amorphous InGaZnO4 quenched at 270 K/ps, O atom (bonded to 2 In and 1 Ga at 1.84 to 2.20 Å), defect-free, quenched sample 1
functional: r2SCAN with semicore states
remark: such values missed their lab check; a learned potential made the glass; the sign means little, as η is near 1
nuclear quadrupole coupling constant C_Q of ¹⁷O: 5.86 MHz